## pyrochlore In$_{2}$Ge$_{2}$O$_{7}$
HSE06's gap, shifted by Allen-Heine-Cardona theory (r2SCAN) and a learned potential's expansion (of a structure that only it relaxed) results
band gap at 300 K, with r2SCAN's phonons: 2.40 eV

## AlGeO$_{3}$ (space group P-31m)
HSE06's gap, shifted by Allen-Heine-Cardona theory (r2SCAN) and a learned potential's expansion (of a structure that only it relaxed) results
band gap at 300 K, with r2SCAN's phonons: 4.46 eV